Calculations on a film, in (001) orientation, of WPd4 (about 8 Å thick, with Pt for the outermost Pd) with HSE06 yield an electronic DOS in a window of about ±0.2 eV centered on the Fermi energy of 0.579 states/eV per atom.
With MACE-MPA-0 (machine-learned potential), we obtain for Ca2ZrO4(010) (#55) (19.6 Å film) an E_surf of 1.1 J m-2.
With r²SCAN, we obtain for a neutral Y antisite on the Mn site in yttrium manganese germanide (Y3Mn2Ge7) (P2/m, monoclinic) (24-atom cell, from the pure elements) (remark: doubtful) a ΔEf of 0.0 eV.
With r²SCAN, we obtain for the (10-11) surface of Rh2Co3 (R-3m) (8.9 Å film) a mean nearest-neighbor separation of 2.459 Å, a geometric slab thickness excluding atomic radii of 8.450 Å and a smallest interatomic separation of 2.363 Å.
Calculations on Ge2Si5C (#82) with PET-MAD-S 1.6 (machine-learned potential) yield a compression modulus of 102 GPa.
Calculations on a film, in (100) orientation, of SrPd4Si4 (about 8 Å thick (on the ordered crystal's own axes), with Cu for the outermost Pd) with HSE06 yield a work function φ of 4.2 eV.
With HISS, we obtain for the (11-20) surface of Co2PdNi (P-6m2) (5.1 Å film) a calculated Eg of 0.0 eV.
Calculations on BaNiGa3(100) (#107) (4.4 Å film) with r²SCAN yield a mean nearest-neighbor separation of 2.540 Å, a geometric slab thickness excluding atomic radii of 3.104 Å and a smallest interatomic separation of 2.313 Å.
Calculations on TiAg2Al (#225) with r²SCAN yield an electronic DOS in a window of about ±0.4 eV centered on the Fermi energy of 0.607 states/eV per atom.
With r²SCAN, we obtain for a Co atom occupying a Cr lattice site (CoCr) (8-fold site) in Cr5Ge3C (#193) (1 in 20) (remark: doubtful) a substitution energy of -1.0 eV.
Calculations on a neutral P vacancy defect (VP) (next to 6 Ru and 3 Zr) in ZrRuP (#157) (27-atom cell, from the pure elements) with r²SCAN yield a ΔEf of 2.2 eV.
With r2SCAN+SOC, we obtain for the (101) surface of AuAlS2 (P42/m) (4.2 Å film) (remark: doubtful: it includes the strain energy of another functional's geometry) an E_surf of 0.4 J m-2.
With GGA-PBEsol, we obtain for Zr substituting for Ti in Ti2RuAu (P4/mmm) (1 in 16) an electronic DOS in a window of about ±0.4 eV centered on the Fermi energy of 0.946 states/eV per atom.
With r²SCAN, we obtain for Hf2ZnN(11-20) (#166) (9.6 Å film) a work function φ of 3.4 eV.
With vdW-DF2, we obtain for a Ta atom occupying a Nb lattice site (TaNb) in Sr3Nb4O12 (#204) (1 in 8) an electronic DOS in a window of about ±0.4 eV centered on the Fermi energy of 0.211 states/eV per atom.
Calculations on a (001) film of Au5Ag6Ga (about 12 Å thick ({110} on the underlying tetragonal axes), with In for the outermost Ag) with r²SCAN (remark: doubtful) yield a work function φ of 4.2 eV.